monoclinic Ga2O3, point defect Cr(Ga), on the Ga site with 6 O neighbours at a mean 2.00 Å, net spin 2 μB at charge +1 and 3 μB at charge 0 by HSE (remark: such values missed their lab check) => spectral width of the emission at T = 0 K (e⁻ capture, initial q = +1) 0.60 eV
gaseous Ir(C5Me5)(CO)2, name: dicarbonyl(pentamethylcyclopentadienyl)iridium by r²SCAN-D4//ωB97X-D3(BJ) (remark: not checked against measurements; the ion is at best metastable; a dipole-bound anion wouldn't show in this basis) => electron affinity (adiabatic) 0.29 eV
zinc-blende SiC, point defect Pt(C), charge +1, 1 unpaired electron, no free-carrier scattering, 1e20 defects/cm³ by HSE06 (partly with r²SCAN force constants) + T-matrix and Boltzmann transport (remark: the same calculation in r2SCAN missed its lab check on dopants that give free carriers; the defect's scattering is probably a little low; leaves out scattering by the defect's spin or reorientation; from a small supercell, whose images affect the defect strongly) => average phonon-defect relaxation rate 1/τ at 2 THz, force-constant change only 0.14 ns⁻¹, average phonon-defect relaxation rate 1/τ at 3 THz, force-constant change only 0.84 ns⁻¹, average phonon-defect relaxation rate 1/τ at 4 THz, force-constant change only 4.0 ns⁻¹, average phonon-defect relaxation rate 1/τ at 6 THz, force-constant change only 110 ns⁻¹, average phonon-defect relaxation rate 1/τ at 8 THz, force-constant change only 140 ns⁻¹, average phonon-defect relaxation rate 1/τ at 12 THz, force-constant change only 97 ns⁻¹
the gas-phase ion-pair formation e⁻ + ZrCp2Cl2 → ZrCpCl2⁺ + Cp⁻ + e⁻ by B2GP-PLYP-D3(BJ)//ωB97X-D3(BJ) (remark: not checked against measurements) => 0 K thermochemical threshold energy 9.00 eV
gas-phase reaction Rh(OAc)3 → Rh(OAc)2 + OAc by a collision-limit estimate on PBE0-D3(BJ) (remark: not checked against measurements) => upper bound on log10(k∞/s⁻¹) at 200 °C -10.8, upper bound on log10(k∞/s⁻¹) at 300 °C -5.4, upper bound on log10(k∞/s⁻¹) at 400 °C -1.6
perovskite CaTiO3, (111) film at +2% biaxial strain, space group Pc, pseudocubic axes a ≤ b ≤ c, single domain at 0 K and fixed strain by GGA-PBEsol (remark: the same calculation in r2SCAN+rVV10 missed its lab check; the cell is polar, so this may be a frozen ferroelectric's response; r2SCAN+rVV10 overestimates undoped CaTiO3's permittivity) => minimum principal static relative permittivity 85.2, second-largest eigenvalue of the total (electronic + ionic) dielectric tensor 235, largest eigenvalue of the static dielectric tensor 256
hydroxylated α-Al2O3(0001) with a bridging OH density of 15.3 nm⁻², band of the umbrella of CH3 bonded to C (2 modes per cell) at the reacting site after the step O-H* + Hf(MeCp)2Me(OMe) → O-Hf(MeCp)2(OMe)* + CH4, 1.4 nm² cell by r²SCAN+rVV10 (remark: not checked against measurements; the product may have lower forms) => infrared intensity per cell for polarization perpendicular to the surface 0.2 km/mol
amorphous In-Ga-Zn oxide (In:Ga:Zn = 2:1:1), In atom (bonded to 5 O; to 6 O without the defect; 3.91 Å from the defect) at an O vacancy holding one H (charge +1; as H on metal; the missing O was bonded to 2 Ga and 1 Zn; nearest metals Ga at 1.9 Å, Zn at 1.9 Å, Ga at 2.4 Å, Ga at 2.4 Å and Ga at 3.4 Å) by r²SCAN (remark: not checked against measurements; a learned potential made the glass; without the cell's charged background, about 0.2 eV higher per unit of positive charge; with the core hole its sign may differ) => In 1s BE shift (initial state only) vs. mean In BE of the defect-free film 0.23 eV, defect-induced initial-state shift in the In 1s binding energy of the same atom 0.06 eV
hydroxylated monoclinic ZrO2 (-111) surface with a bridging OH density of 4.5 nm⁻², reaction [C4H9S]* + HfCl4 → Cl* + [C4H9S]HfCl3 at a full inhibitor layer of butanethiol (bound by BuSH + OH* → C4H9S* + H2O; 3.0 per nm²), 1.33 nm² cell by ωB97M-V//r²SCAN+rVV10 (remark: not checked against measurements) => energy of the separated products relative to the separated reactants 0.87 eV
hydroxylated α-cristobalite SiO2(101) (single silanols, 4.9 OH/nm²), surface Si atom (bonded to 3 O, and to C of the adsorbate; 1.6 Å below the adsorbate-free surface's top heavy atom) beside reacted C2H2 (turned into C2H3O (with OH from the slab, on Si)), coverage 0.61 per nm² by r²SCAN on r²SCAN+rVV10 geometries (remark: other products may be lower) => ground-state QTAIM charge of Si 3.14 e, Q_Bader of Si (final state, incl. core-hole charge) 3.07 e
O-deficient, Gd-doped monoclinic HfO2 (P21/c), 12.5% of cation sites holding Gd and 3.12% of O sites empty for charge neutrality, stress-free, one quasi-random Hf28Gd4O62 cell by r²SCAN+rVV10 => effective coordination number of gadolinium 6.6, mean interatomic distance from Gd to its bonded neighbors 2.306 Å, effective coordination number of hafnium 6.5, mean interatomic distance from Hf to its bonded neighbors 2.121 Å, effective coordination number of oxygen 3.3, mean interatomic distance from O to its bonded neighbors 2.135 Å
tetragonal Hf0.5Zr0.5O2 (P42/nmc) whose cation sites are 6.25% La and 3.12% Ti and whose O sites are 1.56% vacant for charge compensation, stress-free, one quasi-random Zr15Hf14La2TiO63 cell by r²SCAN+rVV10 (remark: not checked against measurements; the tetragonal cell is distorted, and is tetragonal only on average) => arithmetic mean of the Voigt and Reuss bulk moduli 177 GPa, isotropic aggregate shear modulus, (GV + GR)/2 63 GPa
Si32P4O74 model of phosphosilicate glass with one phosphorus atom per eight silicon atoms, reaction Si-O + NH3 → Si-NH2 + H-O of one molecule with one Si-O bond, at one 1.61 Å bond picked as typical, with the attacked Si bonded to 4 O, and the leaving O to 2 Si at an angle of 156° to the bond by transition-state theory on r²SCAN+rVV10 (remark: not checked against measurements; the glass is a bond-switching model; may be several orders of magnitude too high; rough, as the saddle's unstable mode wasn't resolved; the attacked bond doesn't fully break; a higher saddle may lie on the way; no tunnelling or back reaction) => log₁₀ of the elementary-step rate constant in s⁻¹ once the molecule has reached the bond, at 25 °C -25.8, log10 of the reaction rate per bond in s⁻¹ at 25 °C, in equilibrium with the gas at 1 bar -31.0
tetragonal GeO2, point defect As(Ge), charge +1, no free-carrier scattering, 1e20 defects/cm³ by r²SCAN + T-matrix and Boltzmann transport (remark: this method missed its lab check on dopants that give free carriers; the defect's scattering is probably a little low; the change in the bonds probably reaches beyond the atoms calculated) => 300 K lattice thermal conductivity k⊥c 42.9 W m-1 K-1, c-axis lattice thermal conductivity κL at 300 K 68.8 W m-1 K-1
low-density amorphous structure of InGaZnO4 at 4.75 grams per cubic centimetre, 11 O atoms (those within 4 Å of the defect) at an O vacancy holding one H (charge -1; as H on metal; the missing O was bonded to 2 In and 1 Ga; nearest metals Ga at 1.8 Å, In at 2.2 Å, Zn at 2.7 Å, Ga at 3.0 Å and In at 3.2 Å) by r²SCAN (remark: not checked against measurements; a learned potential made the glass; it may ionize in a larger cell; metals trap two of the electrons, and in HSE06 such forms are almost never as stable as charge +1; without the cell's charged background, about 0.2 eV higher per unit of positive charge) => initial-state contribution to the mean oxygen 1s binding-energy shift from the same atoms in the absence of the defect -0.02 eV
non-crystalline In-Zn oxide of metal composition In:Zn = 1:5, Zn atom (with a share of the trapped electrons; neighbours O at 1.96 and 1.96 Å; nearest metal Zn at 2.47 Å; 1.36 Å from the defect) at an O vacancy (charge 0; the missing O was bonded to 4 Zn; nearest metals Zn at 1.4 Å, Zn at 1.7 Å, Zn at 2.1 Å, Zn at 2.5 Å and Zn at 3.6 Å) by r²SCAN (remark: a learned potential made the glass) => excess s-electron population in the atomic sphere over that of the same atom in the absence of the defect 0.11
reaction TiI4(gas) + 4 SiH2Cl2(gas) ⟶ TiSi2(solid) + 2 SiCl2(gas) + 4 HCl(gas) + 4 HI(gas) by RPBE//rev-vdW-DF2 (remark: this method missed its lab check, putting depositions too far uphill) => E_elec(products) − E_elec(reactants) 8.33 eV, ΔG at 200 °C with each gas at 1 bar 4.88 eV, ΔG at 300 °C with each gas at 1 bar 4.23 eV, ΔG at 400 °C with each gas at 1 bar 3.59 eV
reaction Mo(N(CH3)2)4(NH)* → Mo(N(CH3)2)3(NH)* + N(CH3)2* on Mo/N-terminated β-Mo2N(001) by rev-vdW-DF2 => length of the breaking Mo-N bond in the transition state 3.47 Å, TS imaginary mode frequency with a frozen slab (absolute value) 115 cm^-1, net Bader charge on the adsorbate in the activated complex -1.24 e, E_ZPE(TS) − E_ZPE(IS) -0.02 eV
the intrinsic stacking fault on (111) in a random fcc Cu0.25Pd0.75 alloy, without segregation by RPBE on r²SCAN geometries (remark: the same calculation in r2SCAN missed its lab check) => fault energy γ 99.0 mJ/m²
the gas-phase protolysis TaF5 + H2O2 → Ta(OOH)F4 + HF by transition-state theory with Eckart tunneling on PBE0-D3(BJ)//ωB97X-D3(BJ) (remark: the same calculation in ωB97M-V missed its lab check on rates) => log10(k∞/cm³ molecule⁻¹ s⁻¹) at 100 °C -16.5, log10(k∞/cm³ molecule⁻¹ s⁻¹) at 200 °C -15.9, log10(k∞/cm³ molecule⁻¹ s⁻¹) at 300 °C -15.5, log10(k∞/cm³ molecule⁻¹ s⁻¹) at 400 °C -15.2
isolated neutral Na–Te diatomic system, lowest electronic state found, classical scattering by the repulsive part of the potential, by centre-of-mass energy by scalar-relativistic CCSD(T) (remark: not checked against measurements; the basis may hold a barely bound electron too tightly) => diffusion cross section at 3000 eV 0.515 Å²
diffusion of the interstitial H along the coincidence interface of Al3Sc(111) with O-terminated α-quartz SiO2(0001), matched at 3:4 surface cells, rotated by 30°, SiO2 strained by 1.7% and 1.7% by RPBE (remark: the same calculation in r2SCAN missed its lab check; an idealized interface; a lower structure may exist) => ΔEm ([10-1]) 0.94 eV, ΔEm ([-12-1]) 0.94 eV, migration barrier along the easiest direction, referenced to bulk 0.80 eV, migration barrier in the easiest direction minus the bulk's, plus the segregation energy -0.43 eV
wurtzite GaN with Lu on 25% of the cation sites, stress-free, one quasi-random Ga36Lu12N48 cell, single domain by r²SCAN+rVV10 (remark: not checked against measurements) => piezoelectric constant e33 1.53 C m⁻², piezoelectric constant e31 -0.56 C m⁻², piezoelectric constant e15 -0.29 C m⁻², effective piezoelectric stress coefficient e31,f of a clamped film -1.26 C m⁻²
wurtzite GaN (space group P63mc, no. 186), nearest-neighbor O(N)–V(Ga) pair, charge +1, spin 3/2, about Cs symmetry, nucleus: Ga with 4 N at 1.93 to 1.95 Å, 1.93 Å from the atom with the most spin by PBEsol on HSE06 geometries (remark: a state with opposed spins is lower; the ground state is unsure) => e²qQ/h for ⁶⁹Ga 10.4 MHz, Voronoi spin population of the atom -0.001 electrons